- LiAlSe2 (lithium aluminum selenide) [R-3m, no. 166]: optB88-vdW elastic tensor component C13 16.64 GPa, elastic tensor component C33 85.07 GPa, elastic tensor component C44 27.14 GPa, Voigt-Reuss-Hill Poisson ratio ν_VRH 0.205, speed of sound (longitudinal, polycrystalline) 4.939 km/s, transverse wave speed c_T in a polycrystalline solid 3.009 km/s
- SrCdF4 [P4/nmm]: PBEsol elastic tensor component C13 58.81 GPa, elastic tensor component C33 155.3 GPa, elastic tensor component C44 18.52 GPa, Voigt-Reuss-Hill Poisson ratio ν_VRH 0.357, speed of sound (longitudinal, polycrystalline) 4.915 km/s, transverse wave speed c_T in a polycrystalline solid 2.315 km/s